Calculated properties

Hf(C5H5)(NMe2)3 on clean molybdenum (110), not dissociated, surface concentration 0.89E14 cm-2 by rev-vdW-DF2 (remark: partly dissociated, with a bond stretched by over 18%) → shortest bond from adsorbate Hf to surface Mo 3.04 Å